formula, system, method, remark, nuclear quadrupole interaction constant C_Q(¹¹⁵In) [MHz], asymmetry parameter η of the electric field gradient tensor
"amorphous multicomponent oxide with In, Ga and Zn cations in a mole ratio of 3:1:1", "In atom (with a share of the trapped electrons; neighbours O at 2.08, 2.26 and 2.45 Å; H at 2.03 Å; nearest metal Ga at 2.71 Å; 1.5 Å from the defect) at an O vacancy with one H 2.7 Å away (charge -1; as H on metal; the missing O was bonded to 2 In and 1 Ga; the metals nearest to the vacant site are In at 1.5 Å, Ga at 1.7 Å, In at 2.9 Å, Zn at 3.2 Å and In at 3.3 Å)", LAK on r²SCAN geometries, "such values missed their lab check, which had only other elements; a learned potential made the glass; metals trap two of the electrons, and in HSE06 such forms are almost never as stable as charge +1; includes a lasting rearrangement of the glass", -514, 0.42